| formula | system | theory | remark | average H–Si ICOHP of added H bonded to 1 Si [eV] | mean H-Si bond order (ICOBI) for added H bonded to 1 Si |
|---|---|---|---|---|---|
| H-covered Si(100) at 1.7 H atoms/nm², starting from the clean p(2×2) buckled-dimer surface | 1.18 nm² cell | r2SCAN+rVV10 | from a provisional projection | -6.10 | 0.94 |